According to r2SCAN ΔSCF, an In atom (with a share of the trapped electrons; neighbours O at 2.03, 2.10, 2.26 and 2.52 Å; nearest metal In at 2.85 Å; 1.89 Å from the defect) at an O vacancy (charge 0; the missing O was bonded to 4 In; nearest metals In at 1.8 Å, In at 1.9 Å, In at 2.3 Å, In at 2.8 Å and Zn at 3.8 Å) in a-In–Ga–Zn–O with cation ratio In:Ga:Zn = 3:1:1 (remark: not checked against measurements; a learned potential made the glass; the structure isn't a minimum in HSE06; includes a lasting rearrangement of the glass) has a ΔBE(In 3d) relative to the In mean in the defect-free film of -0.18 eV. According to PBEsol on HSE06 geometries, a pair made of Ga at the Mg position and an O monovacancy in rock-salt magnesium oxide (charge 0, spin 1/2, about C4v symmetry, nucleus: O with 6 Mg at 2.10 to 2.11 Å, 4.51 Å from the atom with the most spin, mean of 4 alike) (remark: the sign means little, as η is near 1) has a ¹⁷O quadrupole coupling constant of -0.20 MHz. At the HSE level, a Si dangling bond (backed by three Si, a centre of the Pb family) with added Br near the interface of Si4O5N2 on Si(001) (0.9 Å into the Si from interface 1) (remark: one site in one model) shows a net spin moment of the cell at charge 0 of 0.00 Bohr magnetons, a nearest-neighbour distance of the Br atom (Br–Si), q = 0 of 2.260 Å and an IAO partial charge on Br (charge state 0) of -0.13 e. At the LDA on r2SCAN+rVV10 geometries level, a shorted capacitor of tetragonal (P4mm) PbZr0.5Ti0.5O3 (001) between Co-ended CoAl(001) electrodes (16 cation planes thick, ending in (Zr,Ti)O2 below and PbO above, ordered alloy, CsCl-type CoAl strained to fit the film, abrupt single-domain model, at the bottom electrode) (remark: the same calculation in r2SCAN+rVV10 missed its lab check; sensitive to spin; a band edge may be pinned at the Fermi level; a band edge is near the Fermi level in r2SCAN+rVV10, so carriers may spill into the film; includes any change in the interface's bonding) shows a Φn(P away from electrode) − Φn(P toward electrode) of 1.09 eV. At the r2SCAN on HSE06 geometries level, interstitial vanadium (V, which isn't a vacancy) in diamond-cubic Ge (space group Fd-3m) (at the measured lattice, charge +2, spin 3/2, about Td symmetry, nucleus: Ge with 4 Ge at 2.44 to 2.45 Å, 6.19 Å from the atom with the most spin, mean of 12 alike) shows a Voronoi atomic spin population ρ of 0.003 electrons. According to GGA-PBEsol, a random distribution of Zn on the Al sublattice of scandium trialuminide (space group #221) (Al-site fraction 4%, overall site fraction 2.9/100) has a smallest nearest-neighbour separation between zinc atoms of 2.86 Å, a shortest Zn–Sc distance of 2.87 Å, a shortest Zn–Al distance of 2.83 Å, a smallest nearest-neighbour separation between scandium atoms of 4.04 Å, a shortest Sc–Al distance of 2.86 Å and a smallest nearest-neighbour separation between aluminum atoms of 2.84 Å. At the r2SCAN+rVV10 level, calcium and niobium co-doped zinc blende GaN, 8.33 at.% Ca and 4.17 at.% Nb on the cation sublattice (zero stress, one Ga₄₂Ca₄Nb₂N₄₈ special quasirandom structure (SQS)) shows an effective coordination number of Ga of 3.9, an average length of bonds to Ga of 1.951 Å, an effective coordination number of Nb of 4.0, an average length of bonds to Nb of 1.952 Å, an effective coordination number of Ca of 4.0 and an average length of bonds to Ca of 2.242 Å. At the LAK + Landauer transport level, Mo at the Σ5 (210)[001] symmetric tilt grain boundary in bcc W (substituting for W, 1.11 solute atoms per nm²) (remark: the same calculation in r2SCAN missed its lab check on pure metals' clean boundaries; may not be converged) shows a change in specific resistance relative to the clean grain boundary of 0.030 fΩ m², a RA product of 1.62 fΩ m², an average probability of electron reflection of 54.7 % and a specific Landauer conductance (per unit area) of 0.3379 ×10¹⁵ S/m². At the HSE06 on r2SCAN geometries level, an In atom (bonded to 5 O at 2.09 to 2.26 Å) in amorphous In-Ga-Zn oxide (In:Ga:Zn = 10:1:1) (defect-free, quenched sample 7) (remark: such values missed their lab check, which had only other elements; a learned potential made the glass) shows a ¹¹⁵In C_Q of 210 MHz. At the r²SCAN level, a Ga atom (bonded to 4 O at 1.81 to 1.89 Å) (the 3rd highest in coupling of 4 such) in a-In–Ga–Zn–O with cation ratio In:Ga:Zn = 1:4:1 (quenched structure 3, no defects) (remark: such values missed their lab check; a learned potential made the glass) shows a ⁷¹Ga C_Q of 13.5 MHz and an electric-field-gradient (EFG) asymmetry η of 0.50. At the HSE level, a pair made of B at the Ga position and In at the Ga position in wurtzite gallium nitride (charge +1, spin 1/2, about C1 symmetry, nucleus: Ga with 4 N at 1.93 to 1.95 Å, 1.93 Å from the atom with the most spin, the higher in isotropic coupling's size of 2 such) (remark: the isotropic part lacks core polarization) shows a principal value of A(⁶⁹Ga) closest to zero of -97.9 MHz, an intermediate-magnitude principal value of the ⁶⁹Ga hyperfine tensor of -98.5 MHz and a ⁶⁹Ga A-tensor eigenvalue of largest magnitude of -100 MHz. At the r2SCAN-D4//ωB97X-D3(BJ) level, the gas-phase dissociative electron attachment e⁻ + Co(NH2)(cod) → Co(NH2)⁻ + cod (cod: 1,5-cyclooctadiene) (remark: not checked against measurements) shows a minimum energy thermochemically required for the reaction at 0 K of 1.48 eV. At the HSE06 ΔSCF on r2SCAN geometries level, a Zn atom (with a share of the trapped electrons; neighbours O at 1.99, 2.00 and 2.44 Å; nearest metal Zn at 2.41 Å; 1.46 Å from the defect) at an O vacancy with one H 2.9 Å away (charge -1; as H on metal; the missing O was bonded to 1 In and 3 Zn; the metals nearest to the vacant site are Zn at 1.5 Å, Zn at 1.6 Å, Zn at 1.9 Å, In at 2.7 Å and In at 2.9 Å) in amorphous In-Zn mixed oxide with a molar In-to-Zn ratio of 1:2 (remark: not checked against measurements; a learned potential made the glass; metals trap two of the electrons, and in HSE06 such forms are almost never as stable as charge +1; without the cell's charged background, about 0.2 eV higher per unit of positive charge) shows a ΔBE(Zn 2p) relative to the Zn mean in the defect-free film of 0.77 eV. At the r2SCAN ΔSCF level, an O atom (neighbours Ga at 1.87 Å (which has 4 O), Ga at 1.91 Å (3 O), Ga at 1.95 Å (5 O); 3.55 Å from the defect) at an O vacancy (charge 0; the missing O was bonded to 4 Ga; nearest metals Ga at 2.0 Å, Ga at 2.1 Å, Ga at 2.3 Å, Ga at 2.3 Å and Ga at 3.1 Å) in amorphous Ga₂O₃ (a-Ga₂O₃) (remark: not checked against measurements; a learned potential made the glass) shows a ΔBE(O 1s) relative to the O mean in the defect-free film of -0.28 eV. At the HSE06 on r2SCAN geometries level, an O atom (bonded to 2 In and 1 Ga; 2.94 Å from the defect) at an O vacancy with one H 2.3 Å away (charge +1; as H on metal; the missing O was bonded to 1 In, 1 Ga and 1 Zn; the metals nearest to the vacant site are In at 2.1 Å, Zn at 2.4 Å, Ga at 3.3 Å, In at 3.5 Å and Zn at 3.7 Å) in low-density non-crystalline InGaZnO₄ (mass density 5.24 g/cm³) (remark: such values missed their lab check; a learned potential made the glass; includes a lasting rearrangement of the glass) shows a C_Q(¹⁷O) of 5.58 MHz. At the TASK on r2SCAN geometries level, 4H-SiC (P63mc) at a substitutional Tl doping level of 7.6×10²⁰/cm³ (1.56% of C lattice sites) (periodic neutral impurity centers of 3m symmetry, hexagonal site with a first shell of 4 Si, pristine r2SCAN lattice vectors, non-SOC calculation) (remark: not checked against measurements; another form is close in energy, and other methods may prefer it) shows a theoretical mean position of the minority-spin Tl p level in the band gap with respect to the valence band top of 1.78 eV, a theoretical bottom of the minority-spin Tl p level in the gap above the valence band edge of 1.38 eV, a theoretical top of the minority-spin Tl p level in the gap above the valence band edge of 2.18 eV, a percent occupancy of the minority-spin Tl p level in the forbidden gap of 66 % and a Tl weight of the minority-spin Tl p gap level of 32 %.